* In₂PtRh₃Y₂ (#156): DFT-r2SCAN optical dielectric constant (real part, 633 nm) -5.9, optical dielectric constant (imaginary part, 633 nm) 20
* ScYP₂ (#166): DFT-r2SCAN optical dielectric constant (real part, 633 nm) 8.3, optical dielectric constant (imaginary part, 633 nm) 12
* Pd₁₃Y₃B₂ (#191): DFT-r2SCAN optical dielectric constant (real part, 633 nm) -6.2, optical dielectric constant (imaginary part, 633 nm) 19
* CaLaMg10 (Pmmm): DFT-r2SCAN optical dielectric constant (real part, 633 nm) -15, optical dielectric constant (imaginary part, 633 nm) 18
* La2Pt4AuAl3 (P-4m2): DFT-r2SCAN optical dielectric constant (real part, 633 nm) -5.4, optical dielectric constant (imaginary part, 633 nm) 14
* MgZrPd4Zn2 (P4/mmm): DFT-r2SCAN optical dielectric constant (real part, 633 nm) -1.5, optical dielectric constant (imaginary part, 633 nm) 12
* Zr₂ScP (#63): DFT-r2SCAN optical dielectric constant (real part, 633 nm) -0.37, optical dielectric constant (imaginary part, 633 nm) 23
* Y2Au4InGa3 (P-4m2): DFT-r2SCAN optical dielectric constant (real part, 633 nm) -5.6, optical dielectric constant (imaginary part, 633 nm) 14
* Ga₄Au₂Na (#62): DFT-r2SCAN optical dielectric constant (real part, 633 nm) -12, optical dielectric constant (imaginary part, 633 nm) 22
* Sc3Ir4P4 (Immm): DFT-r2SCAN optical dielectric constant (real part, 633 nm) 8.8, optical dielectric constant (imaginary part, 633 nm) 13
* FeDy₆Te₂ (#189): r2SCAN+rVV10 optical dielectric constant (real part, 633 nm) 1.7, optical dielectric constant (imaginary part, 633 nm) 14
* InNi₂La₄B₆ (#166): DFT-r2SCAN optical dielectric constant (real part, 633 nm) 15, optical dielectric constant (imaginary part, 633 nm) 22
* Mo₄WNb₃ (#123): DFT-r2SCAN optical dielectric constant (real part, 633 nm) -3.1, optical dielectric constant (imaginary part, 633 nm) 21
* Ag2ZnGa6 (C2/m): DFT-r2SCAN optical dielectric constant (real part, 633 nm) -29, optical dielectric constant (imaginary part, 633 nm) 34
* Pt₂Sb (#12): DFT-r2SCAN optical dielectric constant (real part, 633 nm) -7.3, optical dielectric constant (imaginary part, 633 nm) 22
* GaZnMgSc (#216): DFT-r2SCAN optical dielectric constant (real part, 633 nm) 3.2, optical dielectric constant (imaginary part, 633 nm) 17
* LaAg2Sn2 (P21/m): DFT-r2SCAN optical dielectric constant (real part, 633 nm) -0.48, optical dielectric constant (imaginary part, 633 nm) 20
* CrFe4Pt (F-43m): DFT-r2SCAN optical dielectric constant (real part, 633 nm) -1.9, optical dielectric constant (imaginary part, 633 nm) 22
* Ga₂Ac₂S (#166): r2SCAN+rVV10 optical dielectric constant (real part, 633 nm) 5.6, optical dielectric constant (imaginary part, 633 nm) 18
* ZnCoTi₄ (#123): DFT-r2SCAN optical dielectric constant (real part, 633 nm) 1.5, optical dielectric constant (imaginary part, 633 nm) 30
* ZrMg₁₄Ca (#187): DFT-r2SCAN optical dielectric constant (real part, 633 nm) -22, optical dielectric constant (imaginary part, 633 nm) 18
* SnSc₃ (#194): DFT-r2SCAN optical dielectric constant (real part, 633 nm) 4.1, optical dielectric constant (imaginary part, 633 nm) 20
* SnAgCu₆ (#187): DFT-r2SCAN optical dielectric constant (real part, 633 nm) -17, optical dielectric constant (imaginary part, 633 nm) 9.6
* La3Cu9In2 (Immm): DFT-r2SCAN optical dielectric constant (real part, 633 nm) -8.2, optical dielectric constant (imaginary part, 633 nm) 17